compound, space group, system, functional, remark, result
Cd2Rb2OSe2, C2/m, -, HSE06, -, computed widest gap near the Fermi level 2.409 eV; computed gap between filled and empty levels 2.409 eV
cobalt nickel boride Co3NiB4, Cm, -, MACE-MPA-0 (machine-learned potential), -, transverse speed of sound in a polycrystal 3.946 km/s; elastic Debye temperature 659.8 K
iridium fluoride IrF3, R-3c, "(10-10) surface, 7.1 Å thick layer", PBEsol, -, ionization potential 6.3 eV
Ga6P4SbAs, C222, "As_P[0] (site 2 of 2), supercell size: 48 atoms, reference: pure elements", PBEsol, -, defect formation energy 0.1 eV
monoclinic Y2O3, -, "Ge_O (site 3 of 5), 1-in-27 replacement", r2SCAN+D3(BJ)-ATM, -, substitution energy 10.2 eV
ZrTaV2Ge2, P4mm, "Ti substituting for Zr, 1 in 4", mBEEF, doubtful: it includes the strain energy of another functional's geometry, substitution energy 0.4 eV
lithium copper chloride Li4CuCl5, R3m, -, r²SCAN, -, energy of formation -1.8 eV per atom
Ti2Pd3Ag intermetallic, P4/mmm, "(101) surface, 11.0 Å thick layer", EAM (force field), -, surface energy 1.5 J/m²
Cd2OS, Cmc2_1, -, MS-B86bl, -, computed band gap 0.3 eV
VMo4 intermetallic, C2/m, "(001) surface, 8.0 Å thick layer", r2SCAN+SOC, -, computed band gap 0.0 eV
Pt2HfS2Se4, P3m1, "Va_S[0] (next to 3 Hf), cell size N_atoms = 36", r2SCAN+D3(BJ), -, mean outward shift of the defect site's first shell of neighbours 0.009 Å; largest shift of a host atom 0.047 Å
ordered In0.5Ga0.5S0.75Se0.25, R3m, "Va_S[0] (site 2 of 3), supercell size: 32 atoms, reference: pure elements", SevenNet-0+D3(BJ) (machine-learned potential), -, defect formation energy 2.0 eV